DFT results

| Formula | Space group | System | Theory | Remark | Result |
|---|---|---|---|---|---|
| CdMg2Te4Zn | Cm, No. 8 | - | DFT-r2SCAN | - | lattice parameter a 16.78 Å; b lattice parameter 4.516 Å; length of lattice vector c 7.828 Å; interaxial angle β in the conventional cell 117.8 ° |
| Ga2InSb3 | Cm, No. 8 | neutral Ga(Sb) (next to 2 Ga and 2 In), 30-atom supercell, referenced to the pure elements | DFT-PBE | doubtful | energy of formation 1.1 eV |
| InAlSbAs | P3m1 | (11-20) surface, 19.7 Å film | PBEsol0 | - | theoretical bandgap 1.5 eV |
| ordered Sn0.625Si0.375 | P-43m, No. 215 | - | PET-OMAD-S (machine-learned potential) | - | volume per atom 29 A^3/atom |
| C3GeSi4 | P-43m, No. 215 | neutral V(Ge), calculated in a cell of 64 atoms | AM05 | doubtful | density of states N(E) averaged over approximately EF ± 0.4 eV 0.056 states/eV per atom |
| NbScSi2 | Pmn2_1, No. 31 | (100) surface plane, slab thickness = 3.7 Å | rVV10 | - | ionization potential 4.2 eV |
| AlGaSr | - | film, in (11-20) orientation,, approx. thickness 11 Å, Cd instead of the outermost Al | DFT-PBE | - | density of states N(E) averaged over approximately EF ± 0.2 eV 0.721 states/eV per atom |
| BiIn2Sb | R3m, No. 160 | (11-20) surface plane, slab thickness = 9.5 Å | LAK | - | ionization potential 4.5 eV |
| ordered Sn0.5Ge0.5Se2 | P-3m1, No. 164 | - | PBE+D3(BJ) | doubtful | density of states N(E) averaged over approximately EF ± 0.4 eV 0.238 states/eV per atom |
| ScPb2NbO6 | Amm2 | - | MACE-MPA-0 (machine-learned potential) | - | G_VRH 44.27 GPa; aggregate Young's modulus Y (VRH) 114.6 GPa |
| B4Ta3 | Immm, No. 71 | (010) surface plane, slab thickness = 6.5 Å | DFT-PBEsol | - | surface formation energy 4.1 J/m^2 |
| ordered Mg0.5Zn0.5O | Cmmm, No. 65 | - | DFT-r2SCAN | - | bulk modulus 126 GPa |